Calculated properties

* V_O + Cl near the interface of a-SiO2 on a-InGaZnO4, 6.4 Å into the amorphous InGaZnO4 from interface 1: r2SCAN (remark: one site in one model; shallow levels aren't counted) stable charge across the gap of amorphous InGaZnO4 1 e